Relaxed structures from a DFT study of the etch step SF6(g) → 3 F (each on 1 Al) + SF3 (near the surface, with no covalent bond to it), where the SF3 is held as a cation (SF6 breaking its S-F bond) on bare α-Al2O3(0001)

They can include metastable forms and reference structures, such as a clean host or a free molecule. Learned potentials proposed many of the starting structures, and made any amorphous part.

A slab (Al56F6O84S, net moment 2 μB), relaxed in r2SCAN+rVV10 with the first 35 atoms held:
147
Lattice="12.5758 0 0 -6.2879 10.891 0 0 0 25" pbc="T T F"
Al 0.001 0 6
Al 8.085 1.556 6
Al 3.594 3.112 6
Al -0.897 4.668 6
Al 7.187 6.224 6
Al 2.696 7.78 6
Al -1.796 9.335 6
O 11.002 0.59 6.137
O 1.299 1.069 6.137
O 3.871 1.453 6.137
O 6.511 2.146 6.137
O 9.383 2.625 6.137
O -0.621 3.009 6.137
O 2.019 3.702 6.137
O 4.892 4.181 6.137
O 7.464 4.565 6.137
O -2.472 5.258 6.137
O 0.401 5.737 6.137
O 2.972 6.121 6.137
O 5.612 6.814 6.137
O -4.091 7.293 6.137
O -1.519 7.677 6.137
O 1.121 8.369 6.137
O 3.994 8.848 6.137
O 6.565 9.233 6.137
O -3.37 9.925 6.137
O -0.498 10.404 6.137
O 2.074 10.789 6.137
Al 5.391 1.038 7.002
Al 0.899 2.594 7.002
Al 8.984 4.149 7.002
Al 4.492 5.705 7.002
Al 0.001 7.261 7.002
Al -4.491 8.817 7.002
Al 3.594 10.373 7.002
Al 2.697 0.521 7.285
Al 10.78 2.075 7.275
Al 6.286 3.634 7.285
Al 1.802 5.188 7.285
Al -2.696 6.743 7.285
Al 5.389 8.293 7.285
Al 0.9 9.852 7.285
O 4.278 0.06 8.291
O 6.794 0.555 8.285
O 9.593 0.925 8.263
O -0.206 1.621 8.263
O 2.305 2.114 8.289
O 5.101 2.485 8.286
O 7.859 3.179 8.265
O 10.379 3.678 8.263
O 0.621 4.053 8.266
O 3.383 4.73 8.277
O 5.891 5.231 8.277
O 8.696 5.606 8.288
O -1.117 6.288 8.283
O 1.4 6.788 8.286
O 4.203 7.153 8.277
O 6.976 7.842 8.286
O -3.087 8.342 8.291
O -0.289 8.713 8.291
O 2.476 9.395 8.288
O 4.997 9.883 8.265
O -4.774 10.273 8.285
Al 8.087 1.563 9.143
Al -0.893 4.665 9.143
Al 6.282 10.889 9.142
Al 3.6 3.122 9.19
Al 7.175 6.224 9.189
Al 2.702 7.769 9.19
Al -1.795 9.335 9.191
Al 5.383 1.038 9.597
Al 0.917 2.615 9.594
Al 8.958 4.156 9.595
Al 4.493 5.705 9.593
Al 0.006 7.268 9.597
Al -4.487 8.809 9.597
Al 3.603 10.346 9.595
O 11.203 0.477 10.394
O 9.185 2.507 10.393
O -0.624 3.239 10.394
O 8.379 0.109 10.47
O 1.108 0.979 10.471
O 3.872 1.655 10.501
O 6.682 2.035 10.473
O 2.213 3.601 10.458
O 4.711 4.088 10.488
O 7.455 4.783 10.458
O -2.295 5.138 10.468
O 0.219 5.644 10.473
O 2.984 6.324 10.488
O 5.784 6.702 10.487
O 8.31 7.192 10.5
O -1.507 7.876 10.504
O 1.296 8.267 10.501
O 3.81 8.731 10.458
O 6.576 9.436 10.473
O -3.203 9.816 10.504
O -0.675 10.314 10.504
Al 10.78 2.075 11.281
Al 2.679 0.544 11.532
Al 6.302 3.639 11.485
Al 1.799 5.171 11.485
Al -2.706 6.713 11.529
Al 5.378 8.303 11.485
Al 0.931 9.857 11.531
Al 8.082 1.595 11.725
Al -0.864 4.649 11.726
Al 6.257 10.867 11.725
Al 3.564 3.106 11.778
Al 7.208 6.199 11.778
Al 2.707 7.808 11.778
Al -1.795 9.335 11.777
O 9.665 1.081 12.46
O -0.377 1.605 12.462
O 10.479 3.533 12.465
O 6.991 0.474 12.632
O 2.414 2.025 12.636
O 5.111 2.695 12.628
O 7.729 3.103 12.587
O 0.621 4.202 12.586
O 3.19 4.637 12.638
O 6.069 5.11 12.638
O 8.719 5.743 12.635
O -1.287 6.156 12.632
O 1.578 6.674 12.628
O 4.22 7.366 12.639
O 6.79 7.744 12.627
O -2.918 8.222 12.649
O 2.346 9.345 12.636
O 5.127 9.808 12.587
O -4.802 10.482 12.632
O -0.27 8.917 12.65
O -2.196 10.864 12.651
Al 5.401 1.04 12.776
Al 4.493 5.704 12.764
Al -0.001 7.25 12.775
Al -4.497 8.822 12.776
Al 0.887 2.612 13.218
Al 8.976 4.126 13.219
Al 3.617 10.374 13.219
F 0.471 2.494 14.868
F 9.281 3.83 14.87
F 3.724 10.795 14.868
S 10.781 2.077 15.709
F 11.635 1.079 16.509
F 9.489 1.838 16.509
F -1.356 3.317 16.507

A slab (Al56F6O84S), relaxed in r2SCAN+rVV10 with the first 35 atoms held:
147
Lattice="12.5758 0 0 -6.2879 10.891 0 0 0 25" pbc="T T F"
Al 0.001 0 6
Al 8.085 1.556 6
Al 3.594 3.112 6
Al -0.897 4.668 6
Al 7.187 6.224 6
Al 2.696 7.78 6
Al -1.796 9.335 6
O 11.002 0.59 6.137
O 1.299 1.069 6.137
O 3.871 1.453 6.137
O 6.511 2.146 6.137
O 9.383 2.625 6.137
O -0.621 3.009 6.137
O 2.019 3.702 6.137
O 4.892 4.181 6.137
O 7.464 4.565 6.137
O -2.472 5.258 6.137
O 0.401 5.737 6.137
O 2.972 6.121 6.137
O 5.612 6.814 6.137
O -4.091 7.293 6.137
O -1.519 7.677 6.137
O 1.121 8.369 6.137
O 3.994 8.848 6.137
O 6.565 9.233 6.137
O -3.37 9.925 6.137
O -0.498 10.404 6.137
O 2.074 10.789 6.137
Al 5.391 1.038 7.002
Al 0.899 2.594 7.002
Al 8.984 4.149 7.002
Al 4.492 5.705 7.002
Al 0.001 7.261 7.002
Al -4.491 8.817 7.002
Al 3.594 10.373 7.002
Al 2.695 0.52 7.284
Al 10.781 2.075 7.284
Al 6.288 3.631 7.284
Al 1.797 5.185 7.284
Al -2.694 6.742 7.283
Al 5.391 8.298 7.284
Al 0.899 9.854 7.284
O 4.277 0.062 8.282
O 6.792 0.561 8.282
O 9.592 0.934 8.283
O -0.216 1.618 8.279
O 2.301 2.116 8.279
O 5.102 2.49 8.282
O 7.869 3.174 8.283
O 10.381 3.674 8.278
O 0.612 4.047 8.279
O 3.382 4.732 8.278
O 5.895 5.229 8.282
O 8.695 5.602 8.282
O -1.114 6.284 8.282
O 1.403 6.785 8.282
O 4.205 7.159 8.282
O 6.972 7.841 8.281
O -3.088 8.339 8.282
O -0.287 8.713 8.282
O 2.48 9.397 8.283
O 4.996 9.896 8.282
O -4.777 10.265 8.278
Al 0.005 0.002 9.174
Al 8.084 1.557 9.178
Al 3.59 3.115 9.175
Al -0.897 4.663 9.173
Al 7.187 6.225 9.178
Al 2.696 7.779 9.178
Al -1.796 9.336 9.177
Al 5.388 1.039 9.582
Al 0.9 2.593 9.599
Al 8.983 4.15 9.578
Al 4.493 5.705 9.582
Al 0.001 7.259 9.58
Al -4.49 8.817 9.581
Al 3.596 10.374 9.58
O 8.377 0.104 10.483
O 11.173 0.477 10.478
O 1.115 0.963 10.463
O 3.882 1.659 10.48
O 6.683 2.031 10.48
O 9.199 2.536 10.484
O -0.621 3.223 10.461
O 2.204 3.594 10.463
O 4.709 4.091 10.481
O 7.478 4.77 10.483
O -2.305 5.143 10.483
O 0.216 5.645 10.478
O 2.986 6.327 10.481
O 5.785 6.7 10.48
O 8.3 7.201 10.48
O -1.505 7.881 10.482
O 1.292 8.254 10.481
O 3.809 8.758 10.481
O 6.579 9.437 10.48
O -3.199 9.811 10.481
O -0.683 10.312 10.479
Al 2.687 0.528 11.476
Al 10.794 2.078 11.473
Al 6.284 3.63 11.477
Al 1.795 5.173 11.474
Al -2.693 6.741 11.478
Al 5.393 8.302 11.477
Al 0.898 9.854 11.477
Al 0.007 0.012 11.753
Al 8.088 1.556 11.761
Al 3.581 3.11 11.756
Al -0.888 4.658 11.752
Al 7.186 6.225 11.76
Al 2.695 7.775 11.759
Al -1.799 9.339 11.759
O 6.966 0.448 12.624
O 9.611 1.144 12.626
O -0.385 1.538 12.606
O 2.459 2.008 12.617
O 5.107 2.698 12.622
O 7.682 3.079 12.624
O -2.012 3.559 12.63
O 0.627 4.234 12.607
O 3.191 4.633 12.628
O 6.067 5.116 12.624
O 8.707 5.811 12.624
O -1.295 6.183 12.624
O 1.575 6.665 12.623
O 4.217 7.365 12.623
O 6.787 7.749 12.624
O -2.914 8.227 12.624
O -0.278 8.921 12.622
O 2.295 9.302 12.622
O 5.175 9.789 12.621
O -4.768 10.48 12.628
O -2.2 10.863 12.623
Al 5.389 1.039 12.744
Al 8.984 4.15 12.71
Al 4.491 5.704 12.741
Al 0 7.26 12.728
Al -4.49 8.819 12.74
Al 3.595 10.372 12.726
Al 0.901 2.593 12.942
F 0.881 2.586 14.979
F 11.261 2.184 15.346
F -0.59 4.268 15.337
S -0.246 2.983 16.143
F 0.173 1.674 16.894
F 0.896 3.756 16.884
F -1.271 3.345 17.26

A slab (Al56F6O84S), relaxed in r2SCAN+rVV10 with the first 35 atoms held:
147
Lattice="12.5758 0 0 -6.2879 10.891 0 0 0 25" pbc="T T F"
Al 0.001 0 6
Al 8.085 1.556 6
Al 3.594 3.112 6
Al -0.897 4.668 6
Al 7.187 6.224 6
Al 2.696 7.78 6
Al -1.796 9.335 6
O 11.002 0.59 6.137
O 1.299 1.069 6.137
O 3.871 1.453 6.137
O 6.511 2.146 6.137
O 9.383 2.625 6.137
O -0.621 3.009 6.137
O 2.019 3.702 6.137
O 4.892 4.181 6.137
O 7.464 4.565 6.137
O -2.472 5.258 6.137
O 0.401 5.737 6.137
O 2.972 6.121 6.137
O 5.612 6.814 6.137
O -4.091 7.293 6.137
O -1.519 7.677 6.137
O 1.121 8.369 6.137
O 3.994 8.848 6.137
O 6.565 9.233 6.137
O -3.37 9.925 6.137
O -0.498 10.404 6.137
O 2.074 10.789 6.137
Al 5.391 1.038 7.002
Al 0.899 2.594 7.002
Al 8.984 4.149 7.002
Al 4.492 5.705 7.002
Al 0.001 7.261 7.002
Al -4.491 8.817 7.002
Al 3.594 10.373 7.002
Al 2.695 0.518 7.284
Al 10.78 2.075 7.283
Al 6.289 3.631 7.284
Al 1.797 5.187 7.284
Al -2.695 6.743 7.284
Al 5.392 8.298 7.284
Al 0.899 9.854 7.284
O 4.28 0.065 8.278
O 6.793 0.562 8.282
O 9.593 0.934 8.282
O -0.215 1.617 8.282
O 2.301 2.118 8.282
O 5.103 2.491 8.283
O 7.87 3.172 8.282
O 10.387 3.672 8.283
O 0.611 4.045 8.283
O 3.378 4.729 8.283
O 5.894 5.228 8.282
O 8.697 5.597 8.278
O -1.113 6.285 8.282
O 1.402 6.784 8.282
O 4.203 7.157 8.282
O 6.971 7.841 8.279
O -3.088 8.339 8.279
O -0.288 8.714 8.283
O 2.479 9.397 8.282
O 4.992 9.897 8.278
O -4.778 10.27 8.279
Al 8.086 1.556 9.178
Al 3.595 3.112 9.178
Al -0.898 4.669 9.178
Al 7.191 6.225 9.174
Al 2.695 7.78 9.178
Al -1.8 9.338 9.175
Al 6.288 10.887 9.173
Al 5.391 1.037 9.58
Al 0.899 2.592 9.578
Al 8.984 4.149 9.582
Al 4.494 5.706 9.581
Al -0.002 7.263 9.582
Al -4.49 8.816 9.599
Al 3.594 10.373 9.58
O 8.375 0.103 10.48
O 11.171 0.476 10.481
O 1.115 0.979 10.478
O 3.885 1.658 10.482
O 6.682 2.031 10.482
O 9.199 2.532 10.48
O -0.605 3.213 10.483
O 2.189 3.585 10.484
O 4.706 4.089 10.48
O 7.477 4.768 10.48
O -2.3 5.143 10.482
O 0.215 5.646 10.48
O 2.986 6.327 10.48
O 5.785 6.7 10.478
O 8.301 7.187 10.464
O -1.508 7.883 10.48
O 1.293 8.255 10.48
O 3.81 8.758 10.483
O 6.565 9.446 10.461
O -3.185 9.818 10.462
O -0.68 10.316 10.482
Al 2.693 0.505 11.471
Al 10.782 2.072 11.478
Al 6.291 3.635 11.477
Al 1.797 5.188 11.477
Al -2.704 6.752 11.478
Al 5.404 8.3 11.475
Al 0.896 9.853 11.477
Al 8.087 1.556 11.76
Al 3.594 3.109 11.761
Al -0.901 4.673 11.76
Al 7.192 6.235 11.755
Al 2.699 7.78 11.759
Al -1.81 9.332 11.756
Al -6.279 10.88 11.751
O 6.969 0.447 12.624
O 9.607 1.14 12.625
O -0.396 1.514 12.624
O 2.475 1.996 12.627
O 5.115 2.698 12.624
O 7.686 3.08 12.624
O -2.016 3.558 12.624
O 0.621 4.256 12.622
O 3.195 4.636 12.623
O 6.072 5.12 12.621
O 8.706 5.812 12.628
O -1.302 6.196 12.624
O 1.576 6.673 12.623
O 4.22 7.366 12.623
O 6.799 7.758 12.612
O -2.934 8.233 12.618
O -0.283 8.922 12.623
O 2.294 9.303 12.624
O 5.176 9.782 12.631
O -4.761 10.456 12.601
O -2.197 10.857 12.628
Al 5.392 1.037 12.723
Al 0.898 2.594 12.713
Al 8.984 4.151 12.741
Al 4.495 5.706 12.74
Al -0.001 7.263 12.742
Al 3.597 10.371 12.73
Al -4.494 8.816 12.947
F -4.572 8.87 14.977
F -5.79 10.746 15.321
F -3.585 10.882 15.276
S -4.624 10.089 16.115
F 6.917 9.214 16.899
F -3.46 9.351 16.859
F 1.615 0.31 17.206

A slab (Al56F6O84S, net moment 2 μB), relaxed in r2SCAN+rVV10 with the first 35 atoms held:
147
Lattice="12.5758 0 0 -6.2879 10.891 0 0 0 25" pbc="T T F"
Al 0.001 0 6
Al 8.085 1.556 6
Al 3.594 3.112 6
Al -0.897 4.668 6
Al 7.187 6.224 6
Al 2.696 7.78 6
Al -1.796 9.335 6
O 11.002 0.59 6.137
O 1.299 1.069 6.137
O 3.871 1.453 6.137
O 6.511 2.146 6.137
O 9.383 2.625 6.137
O -0.621 3.009 6.137
O 2.019 3.702 6.137
O 4.892 4.181 6.137
O 7.464 4.565 6.137
O -2.472 5.258 6.137
O 0.401 5.737 6.137
O 2.972 6.121 6.137
O 5.612 6.814 6.137
O -4.091 7.293 6.137
O -1.519 7.677 6.137
O 1.121 8.369 6.137
O 3.994 8.848 6.137
O 6.565 9.233 6.137
O -3.37 9.925 6.137
O -0.498 10.404 6.137
O 2.074 10.789 6.137
Al 5.391 1.038 7.002
Al 0.899 2.594 7.002
Al 8.984 4.149 7.002
Al 4.492 5.705 7.002
Al 0.001 7.261 7.002
Al -4.491 8.817 7.002
Al 3.594 10.373 7.002
Al 2.697 0.521 7.285
Al 10.78 2.075 7.275
Al 6.285 3.634 7.284
Al 1.802 5.188 7.285
Al -2.696 6.743 7.285
Al 5.389 8.294 7.284
Al 0.9 9.852 7.285
O 4.278 0.06 8.292
O 6.792 0.556 8.284
O 9.593 0.925 8.263
O -0.206 1.621 8.263
O 2.305 2.114 8.288
O 5.1 2.485 8.286
O 7.858 3.179 8.265
O 10.378 3.678 8.263
O 0.622 4.053 8.265
O 3.382 4.731 8.278
O 5.891 5.231 8.278
O 8.696 5.606 8.288
O -1.117 6.288 8.284
O 1.4 6.788 8.286
O 4.203 7.153 8.278
O 6.976 7.841 8.286
O -3.088 8.342 8.291
O -0.289 8.714 8.292
O 2.476 9.395 8.288
O 4.997 9.883 8.265
O -4.774 10.272 8.284
Al 8.086 1.563 9.142
Al -0.892 4.664 9.142
Al 6.283 10.889 9.142
Al 3.6 3.122 9.19
Al 7.176 6.223 9.189
Al 2.702 7.77 9.188
Al -1.796 9.335 9.191
Al 5.382 1.038 9.597
Al 0.918 2.614 9.594
Al 8.957 4.155 9.594
Al 4.492 5.705 9.592
Al 0.006 7.268 9.597
Al -4.487 8.809 9.597
Al 3.603 10.347 9.594
O 11.203 0.478 10.393
O 9.185 2.507 10.393
O -0.623 3.24 10.393
O 8.378 0.109 10.469
O 1.108 0.978 10.469
O 3.871 1.656 10.501
O 6.681 2.035 10.473
O 2.213 3.601 10.458
O 4.71 4.088 10.488
O 7.454 4.783 10.458
O -2.297 5.138 10.469
O 0.219 5.645 10.473
O 2.983 6.325 10.488
O 5.784 6.702 10.488
O 8.31 7.192 10.501
O -1.508 7.876 10.505
O 1.296 8.268 10.501
O 3.81 8.732 10.458
O 6.576 9.436 10.473
O -3.203 9.816 10.505
O -0.676 10.315 10.506
Al 10.781 2.075 11.279
Al 2.677 0.545 11.531
Al 6.301 3.639 11.484
Al 1.799 5.172 11.484
Al -2.707 6.713 11.531
Al 5.377 8.304 11.484
Al 0.931 9.857 11.532
Al 8.082 1.596 11.724
Al -0.862 4.65 11.724
Al 6.256 10.87 11.725
Al 3.564 3.107 11.779
Al 7.206 6.2 11.778
Al 2.707 7.808 11.777
Al -1.796 9.335 11.778
O 9.665 1.08 12.458
O -0.379 1.607 12.46
O 10.477 3.536 12.459
O 6.991 0.474 12.632
O 2.413 2.026 12.636
O 5.11 2.695 12.628
O 7.729 3.104 12.587
O 0.621 4.203 12.587
O 3.189 4.638 12.639
O 6.068 5.11 12.638
O 8.718 5.744 12.636
O -1.287 6.157 12.632
O 1.577 6.675 12.628
O 4.22 7.367 12.639
O 6.79 7.745 12.628
O 2.346 9.345 12.636
O 5.127 9.809 12.586
O -4.803 10.485 12.632
O -2.92 8.223 12.651
O -0.27 8.918 12.651
O -2.197 10.865 12.651
Al 5.401 1.04 12.775
Al 4.492 5.705 12.765
Al -0.002 7.251 12.776
Al -4.498 8.824 12.775
Al 0.885 2.612 13.218
Al 8.975 4.128 13.219
Al 3.617 10.375 13.219
F 0.467 2.494 14.868
F 9.288 3.825 14.868
F 3.725 10.798 14.867
S 10.783 2.076 15.711
F 11.637 1.077 16.511
F 9.491 1.837 16.511
F -1.354 3.316 16.51

A slab (Al56F6O84S), relaxed in r2SCAN+rVV10 with the first 35 atoms held:
147
Lattice="12.5758 0 0 -6.2879 10.891 0 0 0 25" pbc="T T F"
Al 0.001 0 6
Al 8.085 1.556 6
Al 3.594 3.112 6
Al -0.897 4.668 6
Al 7.187 6.224 6
Al 2.696 7.78 6
Al -1.796 9.335 6
O 11.002 0.59 6.137
O 1.299 1.069 6.137
O 3.871 1.453 6.137
O 6.511 2.146 6.137
O 9.383 2.625 6.137
O -0.621 3.009 6.137
O 2.019 3.702 6.137
O 4.892 4.181 6.137
O 7.464 4.565 6.137
O -2.472 5.258 6.137
O 0.401 5.737 6.137
O 2.972 6.121 6.137
O 5.612 6.814 6.137
O -4.091 7.293 6.137
O -1.519 7.677 6.137
O 1.121 8.369 6.137
O 3.994 8.848 6.137
O 6.565 9.233 6.137
O -3.37 9.925 6.137
O -0.498 10.404 6.137
O 2.074 10.789 6.137
Al 5.391 1.038 7.002
Al 0.899 2.594 7.002
Al 8.984 4.149 7.002
Al 4.492 5.705 7.002
Al 0.001 7.261 7.002
Al -4.491 8.817 7.002
Al 3.594 10.373 7.002
Al 2.695 0.52 7.284
Al 10.781 2.075 7.284
Al 6.289 3.631 7.284
Al 1.797 5.185 7.284
Al -2.694 6.742 7.284
Al 5.391 8.299 7.284
Al 0.899 9.854 7.284
O 4.277 0.062 8.282
O 6.792 0.561 8.282
O 9.593 0.934 8.282
O -0.215 1.618 8.279
O 2.301 2.116 8.279
O 5.102 2.49 8.283
O 7.869 3.174 8.282
O 10.382 3.674 8.278
O 0.612 4.047 8.28
O 3.381 4.732 8.278
O 5.895 5.229 8.282
O 8.695 5.602 8.281
O -1.113 6.285 8.283
O 1.403 6.785 8.283
O 4.205 7.158 8.282
O 6.972 7.84 8.282
O -3.088 8.339 8.283
O -0.287 8.713 8.283
O 2.48 9.397 8.282
O 4.996 9.896 8.281
O -4.778 10.265 8.278
Al 0.004 0.002 9.174
Al 8.085 1.556 9.177
Al 3.59 3.115 9.175
Al -0.898 4.663 9.175
Al 7.188 6.223 9.177
Al 2.697 7.78 9.178
Al -1.796 9.336 9.178
Al 5.388 1.039 9.581
Al 0.899 2.593 9.599
Al 8.984 4.149 9.581
Al 4.493 5.705 9.579
Al 0.001 7.259 9.58
Al -4.49 8.817 9.582
Al 3.595 10.374 9.581
O 8.374 0.104 10.48
O 11.174 0.476 10.476
O 1.115 0.963 10.464
O 3.881 1.66 10.481
O 6.682 2.032 10.48
O 9.199 2.534 10.481
O -0.62 3.223 10.464
O 2.203 3.594 10.463
O 4.71 4.092 10.481
O 7.477 4.771 10.479
O -2.302 5.143 10.482
O 0.217 5.645 10.481
O 2.987 6.327 10.482
O 5.783 6.698 10.482
O 8.301 7.2 10.48
O -1.504 7.882 10.482
O 1.292 8.253 10.483
O 3.808 8.757 10.479
O 6.579 9.436 10.48
O -3.199 9.811 10.482
O -0.684 10.313 10.48
Al 2.685 0.529 11.478
Al 10.792 2.077 11.473
Al 6.286 3.63 11.476
Al 1.795 5.173 11.474
Al -2.691 6.739 11.478
Al 5.392 8.303 11.476
Al 0.899 9.856 11.477
Al 0.005 0.01 11.752
Al 8.088 1.556 11.759
Al 3.58 3.109 11.756
Al -0.888 4.657 11.756
Al 7.19 6.224 11.759
Al 2.695 7.777 11.76
Al -1.799 9.339 11.76
O 6.966 0.449 12.623
O 9.609 1.142 12.622
O -0.39 1.532 12.607
O 2.456 2.012 12.621
O 5.106 2.699 12.623
O 7.684 3.079 12.623
O -2.011 3.557 12.63
O 0.629 4.234 12.614
O 3.196 4.637 12.62
O 6.072 5.114 12.623
O 8.709 5.808 12.624
O -1.294 6.184 12.624
O 1.577 6.665 12.627
O 4.217 7.369 12.623
O 6.788 7.748 12.623
O -2.914 8.226 12.624
O -0.277 8.922 12.622
O 2.296 9.304 12.623
O 5.174 9.788 12.62
O -4.769 10.48 12.629
O -2.201 10.864 12.625
Al 5.389 1.04 12.739
Al 8.986 4.147 12.733
Al 4.497 5.708 12.713
Al 0.001 7.261 12.725
Al -4.49 8.819 12.742
Al 3.596 10.373 12.741
Al 0.892 2.589 12.941
F 0.721 2.546 14.971
F 2.302 4.138 15.229
F 0.192 4.625 15.668
S 1.215 3.569 16.186
F 2.207 2.449 16.648
F 0.099 2.932 17.079
F 1.668 4.506 17.346

A slab (Al56F6O84S), relaxed in r2SCAN+rVV10 with the first 35 atoms held:
147
Lattice="12.5758 0 0 -6.2879 10.891 0 0 0 25" pbc="T T F"
Al 0.001 0 6
Al 8.085 1.556 6
Al 3.594 3.112 6
Al -0.897 4.668 6
Al 7.187 6.224 6
Al 2.696 7.78 6
Al -1.796 9.335 6
O 11.002 0.59 6.137
O 1.299 1.069 6.137
O 3.871 1.453 6.137
O 6.511 2.146 6.137
O 9.383 2.625 6.137
O -0.621 3.009 6.137
O 2.019 3.702 6.137
O 4.892 4.181 6.137
O 7.464 4.565 6.137
O -2.472 5.258 6.137
O 0.401 5.737 6.137
O 2.972 6.121 6.137
O 5.612 6.814 6.137
O -4.091 7.293 6.137
O -1.519 7.677 6.137
O 1.121 8.369 6.137
O 3.994 8.848 6.137
O 6.565 9.233 6.137
O -3.37 9.925 6.137
O -0.498 10.404 6.137
O 2.074 10.789 6.137
Al 5.391 1.038 7.002
Al 0.899 2.594 7.002
Al 8.984 4.149 7.002
Al 4.492 5.705 7.002
Al 0.001 7.261 7.002
Al -4.491 8.817 7.002
Al 3.594 10.373 7.002
Al 2.695 0.52 7.284
Al 10.781 2.075 7.284
Al 6.288 3.631 7.284
Al 1.797 5.185 7.284
Al -2.694 6.742 7.283
Al 5.391 8.298 7.283
Al 0.899 9.854 7.283
O 4.277 0.061 8.282
O 6.792 0.56 8.282
O 9.593 0.934 8.283
O -0.216 1.618 8.279
O 2.301 2.116 8.279
O 5.102 2.49 8.282
O 7.869 3.174 8.283
O 10.381 3.674 8.278
O 0.612 4.047 8.279
O 3.382 4.732 8.278
O 5.895 5.229 8.282
O 8.695 5.602 8.282
O -1.114 6.284 8.282
O 1.403 6.785 8.282
O 4.205 7.159 8.282
O 6.972 7.841 8.281
O -3.088 8.339 8.282
O -0.287 8.713 8.282
O 2.48 9.397 8.283
O 4.996 9.896 8.282
O -4.777 10.265 8.278
Al 0.005 0.002 9.174
Al 8.084 1.557 9.178
Al 3.59 3.115 9.174
Al -0.898 4.663 9.174
Al 7.188 6.225 9.178
Al 2.696 7.779 9.178
Al -1.796 9.335 9.178
Al 5.388 1.039 9.582
Al 0.899 2.593 9.599
Al 8.983 4.15 9.578
Al 4.493 5.705 9.581
Al 0 7.259 9.58
Al -4.49 8.817 9.582
Al 3.596 10.374 9.58
O 8.377 0.104 10.483
O 11.173 0.477 10.479
O 1.115 0.963 10.463
O 3.882 1.659 10.479
O 6.683 2.031 10.479
O 9.199 2.537 10.485
O -0.621 3.223 10.461
O 2.204 3.594 10.463
O 4.709 4.091 10.48
O 7.478 4.77 10.482
O -2.305 5.143 10.484
O 0.216 5.645 10.479
O 2.986 6.327 10.481
O 5.785 6.7 10.48
O 8.3 7.201 10.479
O -1.505 7.881 10.482
O 1.292 8.253 10.481
O 3.809 8.758 10.481
O 6.579 9.437 10.48
O -3.198 9.811 10.481
O -0.683 10.312 10.48
Al 2.687 0.528 11.475
Al 10.795 2.078 11.475
Al 6.283 3.63 11.477
Al 1.795 5.173 11.474
Al -2.693 6.741 11.478
Al 5.393 8.302 11.477
Al 0.898 9.854 11.477
Al 0.007 0.013 11.754
Al 8.088 1.557 11.761
Al 3.581 3.11 11.755
Al -0.888 4.657 11.753
Al 7.186 6.226 11.76
Al 2.695 7.775 11.759
Al -1.799 9.339 11.759
O 6.965 0.448 12.624
O 9.611 1.144 12.627
O -0.385 1.538 12.609
O 2.46 2.008 12.616
O 5.107 2.698 12.622
O 7.682 3.079 12.623
O -2.012 3.559 12.631
O 0.628 4.234 12.607
O 3.191 4.633 12.628
O 6.067 5.115 12.623
O 8.706 5.812 12.623
O -1.295 6.183 12.625
O 1.575 6.664 12.624
O 4.216 7.365 12.623
O 6.787 7.749 12.624
O -2.915 8.227 12.624
O -0.278 8.921 12.623
O 2.294 9.302 12.621
O 5.175 9.789 12.621
O -4.768 10.48 12.628
O -2.2 10.863 12.623
Al 5.389 1.039 12.745
Al 8.983 4.15 12.704
Al 4.491 5.704 12.74
Al 0 7.26 12.727
Al -4.491 8.819 12.742
Al 3.595 10.372 12.724
Al 0.902 2.592 12.943
F 0.913 2.586 14.978
F -1.29 2.255 15.368
F -0.496 4.314 15.364
S -0.186 3.012 16.158
F 0.196 1.685 16.896
F 0.989 3.742 16.891
F -1.186 3.401 17.288
